First-principles data

Crystal	System	Theory	Remark	Result
Ge on W's site in amorphous WN	mean over sites	RPBE on r2SCAN geometries	not checked against measurements; a learned potential made the glass; some hops don't start from their lowest state; only 2 sites gave a value; sites were chosen for an easy hop of the host's atom	solute–vacancy binding energy for an adjacent W vacancy (positive = attraction) -0.24 eV; ΔE‡ for the hop into a neighboring W vacancy 0.52 eV
Ru_W substitutional defect in amorphous W64B20N16	averaged over sites	PBEsol on r2SCAN geometries	not checked against measurements; a learned potential made the glass; sites were chosen for an easy hop of the host's atom	solute–vacancy binding energy for an adjacent W vacancy (positive = attraction) -0.16 eV; ΔE‡ for the hop into a neighboring W vacancy 0.62 eV; activation energy of the vacancy hop relative to that of W itself (difference in barriers minus vacancy binding) 0.04 eV
K_W substitutional defect in amorphous WN	averaged over sites	r²SCAN	not checked against measurements; a learned potential made the glass; only 2 sites gave a value; sites were chosen for an easy hop of the host's atom	solute–vacancy binding energy for an adjacent W vacancy (positive = attraction) -0.01 eV
Ag_W substitutional defect in amorphous Ta40W35Si25	averaged over sites	RPBE on r2SCAN geometries	not checked against measurements; a learned potential made the glass; only 1 site gave a value; sites were chosen for an easy hop of the host's atom	solute–vacancy binding energy for an adjacent W vacancy (positive = attraction) 0.16 eV; ΔE‡ for the hop into a neighboring W vacancy 1.69 eV; activation energy of the vacancy hop relative to that of W itself (difference in barriers minus vacancy binding) -1.06 eV